Computed values

When Cu2SmSi2 (I4/mmm) is calculated with r²SCAN, the volume is 16.0 A^3/atom.